DFT results

Compound  Symmetry  Case  Theory  Remark  Surface energy γ [J m-2]
orthorhombic TiSi (100) surface  #65  7.3 Å thick  DFT (PBE)  -  1.58
trigonal Mg<sub>6</sub>S<sub>3</sub>Te<sub>2</sub>Se (10-10) surface  #157  19.2 Å thick  DFT (PBE)  -  0.28
Pb2SSe  R-3m  (11-20) surface, 8.6 Å film  DFT (PBE)  -  0.23
orthorhombic AuCuSb (010) surface  #25  6.3 Å thick  DFT (r2SCAN)  doubtful: it includes the strain energy of another functional's geometry  0.66
orthorhombic Zn<sub>3</sub>S<sub>2</sub>Se (100) surface  #44  7.6 Å thick  SevenNet-0 (machine-learned potential)  -  0.40
monoclinic In<sub>3</sub>Al<sub>2</sub>GaP<sub>3</sub>As<sub>3</sub> (010) surface  #8  18.4 Å thick  revPBE  doubtful: it includes the strain energy of another functional's geometry  0.59
hexagonal PdNiSi (10-10) surface  #189  21.3 Å thick  DFT (r2SCAN)  doubtful: it includes the strain energy of another functional's geometry  1.87
orthorhombic Fe<sub>3</sub>Co (010) surface  #71  5.9 Å thick  DFT-LDA  doubtful: it includes the strain energy of another functional's geometry  3.05
monoclinic ordered W<sub>0.5</sub>Mo<sub>0.5</sub>Si<sub>2</sub> (100) surface  #12  11.7 Å thick  PET-OMAD-S (machine-learned potential)  -  2.44
chalcopyrite CuInS<sub>2</sub> (110) surface  -  7.8 Å thick  PET-OMAD-S (machine-learned potential)  -  0.46
monoclinic CaBrCl (110) surface  #10  10.6 Å thick  DFT (PBEsol)  -  0.29
rock-salt CaSe  Fm-3m  (001) surface, 8.8 Å film  DFT (PBEsol)  -  0.43
orthorhombic AuIn<sub>4</sub> (110) surface  #68  8.5 Å thick  PET-OMat-S (machine-learned potential)  -  0.43
rhombohedral ordered Hg<sub>0.5</sub>Zn<sub>0.5</sub>S<sub>0.5</sub>Se<sub>0.5</sub> (11-20) surface  #160  6.2 Å thick  PBEsol+D3(BJ)+U  doubtful: it includes the strain energy of another functional's geometry  0.55
orthorhombic ZrGeO<sub>4</sub> (010) surface  #65  10.0 Å thick  DFT (PBE)  doubtful: it includes the strain energy of another functional's geometry  1.11
monoclinic ordered Hf<sub>0.5</sub>Ti<sub>0.5</sub>O<sub>2</sub> (100) surface  #5  4.8 Å thick  DFT (PBE)  doubtful: it includes the strain energy of another functional's geometry  0.73
hexagonal Ni<sub>6</sub>Ge<sub>2</sub>P (10-10) surface  #189  10.6 Å thick  MACE-MPA-0 (machine-learned potential)  -  1.58
MoAl12  Im-3  (001) surface, 3.8 Å film  DFT-LDA  doubtful: it includes the strain energy of another functional's geometry  1.43
wurtzite AlN (11-20) surface  #186  7.8 Å thick  DFT (PBEsol)  doubtful: it includes the strain energy of another functional's geometry  2.39
orthorhombic NiGe (010) surface  -  5.1 Å thick  RPBE  -  1.30
double perovskite MgLa<sub>2</sub>TiO<sub>6</sub> (010) surface  -  11.1 Å thick  revPBE  doubtful: it includes the strain energy of another functional's geometry  0.95
orthorhombic CoNi<sub>2</sub>Si<sub>6</sub> (100) surface  #71  7.6 Å thick  DFT (r2SCAN)  doubtful: it includes the strain energy of another functional's geometry  1.62
cubic MgAg<sub>2</sub>La (110) surface  #225  10.1 Å thick  PET-MAD-S 1.6 (machine-learned potential)  -  0.81
trigonal ordered Ga<sub>0.5</sub>Al<sub>0.5</sub>N (11-20) surface  #156  4.7 Å thick  PBEsol+D3  doubtful: it includes the strain energy of another functional's geometry  2.60